First-principles data

Calculations on Cu3Mo2O9 (Pnma) with an independent-particle absorption spectrum (r²SCAN+U) yield a limiting solar efficiency of a film 100 nm thick of 10.1 %.